DFT results

With LAK on r2SCAN geometries, we obtain for an O atom (bonded to 2 In and 1 Zn; 3.02 Å from the defect) at an O vacancy holding two H (charge +2; as one H on metal and a hydroxyl; the missing O was bonded to 2 In, 1 Ga and 1 Zn; nearest metals In at 2.2 Å, Zn at 2.2 Å, In at 2.3 Å, Ga at 2.3 Å and In at 3.4 Å) in amorphous mixed oxide of indium, gallium and zinc in the atomic proportions 5:1:3 (remark: such values missed their lab check; a learned potential made the glass) an electric quadrupole coupling constant C_Q of the O-17 nucleus of 4.57 MHz.

With HSE06 on r2SCAN geometries, we obtain for an O atom (bonded to 1 In and 2 Ga; 1.67 Å from the defect) at interstitial H (charge -1; as a hydroxyl; nearest metals Ga at 2.4 Å, In at 2.6 Å, Ga at 2.7 Å, Ga at 2.8 Å and Ga at 3.1 Å) in amorphous In-Ga oxide (In:Ga = 1:2) (remark: such values missed their lab check; a learned potential made the glass; metals trap two of the electrons, and in HSE06 such forms are almost never as stable as charge +1; includes a lasting rearrangement of the glass) an electric quadrupole coupling constant C_Q of the O-17 nucleus of -3.99 MHz.

Calculations on an O atom (bonded to 1 In, 1 Ga and 1 Zn; to 2 In, 1 Ga and 1 Zn without the defect; 3.07 Å from the defect) at interstitial H (charge +1; as a hydroxyl; nearest metals Zn at 2.5 Å, In at 2.6 Å, Zn at 2.7 Å, Ga at 2.9 Å and Zn at 2.9 Å) in amorphous In-Ga-Zn oxide (In:Ga:Zn = 2:1:1) with HSE06 on r2SCAN geometries (remark: such values missed their lab check; a learned potential made the glass; includes a lasting rearrangement of the glass) yield an electric quadrupole coupling constant C_Q of the O-17 nucleus of 4.37 MHz.

Calculations on an O atom (bonded to 1 Ga and 2 Zn at 1.83 to 1.92 Å) in amorphous Ga-Zn oxide (Ga:Zn = 1:1) (defect-free, quenched sample 7) with r2SCAN meta-GGA (remark: such values missed their lab check; a learned potential made the glass) yield an electric quadrupole coupling constant C_Q of the O-17 nucleus of 5.18 MHz and an EFG asymmetry parameter η of 0.24.

With HSE06 on r2SCAN geometries, we obtain for an O atom (bonded to 1 Ga and 2 Zn; 3.09 Å from the defect) at an O vacancy (charge 0; the missing O was bonded to 1 Ga and 3 Zn; nearest metals Ga at 1.4 Å, Zn at 1.6 Å, Zn at 2.2 Å, Zn at 2.3 Å and Zn at 3.2 Å) in amorphous Ga-Zn oxide (Ga:Zn = 1:2) (remark: such values missed their lab check; a learned potential made the glass) an electric quadrupole coupling constant C_Q of the O-17 nucleus of 5.11 MHz.

Calculations on an O atom (bonded to 2 Ga and 1 Zn; 3.89 Å from the defect) at interstitial H (charge -1; as H on metal; nearest metals Ga at 1.6 Å, Zn at 1.8 Å, Ga at 2.9 Å, Ga at 3.2 Å and Zn at 3.2 Å) in amorphous Ga-Zn oxide (Ga:Zn = 2:1) with r2SCAN meta-GGA (remark: such values missed their lab check; a learned potential made the glass; usually not the lowest form at this charge) yield an electric quadrupole coupling constant C_Q of the O-17 nucleus of 4.69 MHz and an EFG asymmetry parameter η of 0.66.

With HSE06 on r2SCAN geometries, we obtain for an O atom (bonded to 1 In, 1 Ga and 1 Zn; 3.43 Å from the defect) at an O vacancy (charge +2; the missing O was bonded to 1 In, 1 Ga and 1 Zn; nearest metals Zn at 1.8 Å, In at 2.3 Å, Ga at 2.5 Å, Ga at 3.5 Å and In at 4.0 Å) in InGaZnO$_{4}$ (amorphous, low density, 5.24 g/cm³) (remark: such values missed their lab check; a learned potential made the glass; includes a lasting rearrangement of the glass) an electric quadrupole coupling constant C_Q of the O-17 nucleus of 5.84 MHz.

Calculations on an O atom (bonded to 3 In; 2.86 Å from the defect) at an O vacancy holding one H (charge -1; as H on metal; the missing O was bonded to 3 In; nearest metals In at 1.7 Å, In at 1.9 Å, In at 2.2 Å, In at 3.3 Å and In at 3.7 Å) in In$_{2}$O$_{3}$ in the amorphous state with r2SCAN meta-GGA (remark: such values missed their lab check; a learned potential made the glass; the structure isn't a minimum in HSE06; it may ionize in a larger cell; metals trap two of the electrons, and in HSE06 such forms are almost never as stable as charge +1) yield an electric quadrupole coupling constant C_Q of the O-17 nucleus of 5.66 MHz and an EFG asymmetry parameter η of 0.56.

Calculations on an O atom (bonded to 2 In and 2 Zn; 3.98 Å from the defect) at an O vacancy holding one H (charge +1; as H on metal; the missing O was bonded to 2 In and 1 Ga; nearest metals In at 2.0 Å, Ga at 2.0 Å, In at 2.1 Å, Ga at 3.2 Å and Zn at 3.6 Å) in amorphous mixed oxide of indium, gallium and zinc in the atomic proportions 2:1:2 with HSE06 on r2SCAN geometries (remark: such values missed their lab check; a learned potential made the glass; includes a lasting rearrangement of the glass) yield an electric quadrupole coupling constant C_Q of the O-17 nucleus of 3.05 MHz.

Calculations on an O atom (bonded to 3 In and 1 Ga; 3.20 Å from the defect) at an O vacancy holding one H (charge +1; as H on metal; the missing O was bonded to 1 In and 2 Ga; nearest metals Ga at 1.6 Å, In at 2.2 Å, Ga at 2.8 Å, In at 3.4 Å and Ga at 3.6 Å) in amorphous ternary oxide containing indium and gallium in a mole ratio of 1 to 1 with LAK on r2SCAN geometries (remark: such values missed their lab check; a learned potential made the glass; includes a lasting rearrangement of the glass) yield an electric quadrupole coupling constant C_Q of the O-17 nucleus of -2.25 MHz.

With LAK on r2SCAN geometries, we obtain for an O atom (bonded to 2 In and 1 Ga; 3.01 Å from the defect) at an O vacancy with one H 2.6 Å away (charge -1; as H on metal; the missing O was bonded to 3 In; the metals nearest to the vacant site are In at 1.6 Å, In at 2.2 Å, In at 2.5 Å, In at 2.8 Å and Ga at 3.0 Å) in amorphous ternary oxide containing indium and gallium in a mole ratio of 3 to 1 (remark: such values missed their lab check; a learned potential made the glass; it may ionize in a larger cell; metals trap two of the electrons, and in HSE06 such forms are almost never as stable as charge +1) an electric quadrupole coupling constant C_Q of the O-17 nucleus of 4.18 MHz.

Calculations on an O atom (bonded to 2 In, 1 Ga and 1 Zn; 2.97 Å from the defect) at an O vacancy (charge 0; the missing O was bonded to 1 In, 1 Ga and 2 Zn; nearest metals Zn at 1.8 Å, In at 1.9 Å, Zn at 1.9 Å, Ga at 2.5 Å and Zn at 3.4 Å) in amorphous mixed oxide of indium, gallium and zinc in the atomic proportions 1:1:2 with r2SCAN meta-GGA (remark: such values missed their lab check; a learned potential made the glass) yield an electric quadrupole coupling constant C_Q of the O-17 nucleus of 3.47 MHz and an EFG asymmetry parameter η of 0.40.

With r2SCAN meta-GGA, we obtain for an O atom (bonded to 2 Ga; to 3 Ga without the defect; 1.86 Å from the defect) at interstitial H (charge -1; as a hydroxyl; nearest metals Ga at 2.5 Å, Ga at 2.5 Å, Ga at 2.8 Å, Ga at 2.9 Å and Ga at 3.1 Å) in amorphous Ga2O3 (remark: such values missed their lab check; a learned potential made the glass; metals trap two of the electrons; the sign means little, as η is near 1) an electric quadrupole coupling constant C_Q of the O-17 nucleus of 4.53 MHz and an EFG asymmetry parameter η of 0.96.

With LAK on r2SCAN geometries, we obtain for an O atom (bonded to 2 In and 2 Zn; 2.93 Å from the defect) at an O vacancy (charge 0; the missing O was bonded to 3 In; nearest metals In at 1.9 Å, In at 1.9 Å, In at 2.3 Å, Zn at 3.5 Å and Zn at 3.5 Å) in amorphous mixed oxide of indium, gallium and zinc in the atomic proportions 3:1:2 (remark: such values missed their lab check; a learned potential made the glass) an electric quadrupole coupling constant C_Q of the O-17 nucleus of 2.54 MHz.

Calculations on an O atom (bonded to 2 Ga and 2 Zn; 3.15 Å from the defect) at an O vacancy with one H 2.9 Å away (charge -1; as H on metal; the missing O was bonded to 1 Ga and 2 Zn; the metals nearest to the vacant site are Ga at 1.5 Å, Zn at 1.7 Å, Zn at 1.8 Å, Zn at 2.7 Å and Ga at 3.3 Å) in amorphous mixed oxide of indium, gallium and zinc in the atomic proportions 1:3:6 with LAK on r2SCAN geometries (remark: such values missed their lab check; a learned potential made the glass; metals trap two of the electrons, and in HSE06 such forms are almost never as stable as charge +1) yield an electric quadrupole coupling constant C_Q of the O-17 nucleus of 2.83 MHz.

With HSE06 on r2SCAN geometries, we obtain for an O atom (bonded to 1 In and 3 Zn; 3.57 Å from the defect) at interstitial H (charge +1; as a hydroxyl; nearest metals Zn at 2.2 Å, Zn at 2.3 Å, Zn at 2.5 Å, Zn at 2.7 Å and Zn at 2.7 Å) in amorphous In-Zn oxide (In:Zn = 1:3) (remark: such values missed their lab check; a learned potential made the glass) an electric quadrupole coupling constant C_Q of the O-17 nucleus of 0.83 MHz.